Calculated properties

trirutile ZnTa$_{2}$O$_{6}$ by MGGAC -> computed widest gap near the Fermi level 3.566 eV, computed gap between filled and empty levels 3.566 eV; vs measured: ZnTa2O6 (Pbcn): band gap = 4.36 eV
stannite Cu$_{2}$CdSiTe$_{4}$ [I$\bar{4}$2m] by GW (G0W0@r²SCAN) -> computed widest gap near the Fermi level 0.883 eV, computed gap between filled and empty levels 0.883 eV
Pb$_{2}$SnSeTe$_{2}$ [P1], $\mathrm{V_{Se}}$[0] (next to 3 Pb and 3 Sn), calculated in a cell of 24 atoms by HSE06 -> computed widest gap near the Fermi level 0.265 eV, computed gap between filled and empty levels 0.265 eV
Ba4SeTe3 [Cmmm] by HSE06 -> computed widest gap near the Fermi level 2.368 eV, computed gap between filled and empty levels 2.368 eV